At the PET-OMat-S (machine-learned potential) level, Ga$_{2}$Ge$_{2}$La (space group P-3m1) shows a shear modulus (Hill average) of 33.06 GPa, a Young's modulus (Hill average) of 83.66 GPa, an elastic constant C11 of 98.61 GPa, an elastic constant C12 of 38.88 GPa, an elastic constant C13 of 39.39 GPa and an elastic constant C33 of 102.5 GPa. According to PET-MAD-S 1.6 (machine-learned potential), Sr2InGa3S8 (space group P222) has a shear modulus (Hill average) of 22.75 GPa, a Young's modulus (Hill average) of 56.94 GPa, a highest zone-centre vibration of the computed cell of 385.3 cm⁻¹, an energy of mixing from SrIn2S4 and SrGa2S4 in the I422 structure of 8.229 meV/atom, a Poisson's ratio (Hill average) of 0.252 and a longitudinal speed of sound in a polycrystal of 4.315 km/s. At the SevenNet-0 (machine-learned potential) level, Fe2PtNi5 (space group R3m) shows a shear modulus (Hill average) of 54.04 GPa, a Young's modulus (Hill average) of 150.0 GPa, an elastic constant C11 of 302.2 GPa, an elastic constant C12 of 189.0 GPa, an elastic constant C13 of 152.2 GPa and an elastic constant C33 of 422.4 GPa. At the PET-OMat-S (machine-learned potential) level, AgNi$_{4}$PtRh$_{3}$ (space group Cm) shows a shear modulus (Hill average) of 73.60 GPa, a Young's modulus (Hill average) of 194.4 GPa, a highest zone-centre vibration of the computed cell of 234.1 cm⁻¹, an energy of mixing from AgRh3Pt5 and AgRh3Ni5 in the Fmm2 structure of -9.476 meV/atom, a Poisson's ratio (Hill average) of 0.320 and a longitudinal speed of sound in a polycrystal of 4.876 km/s.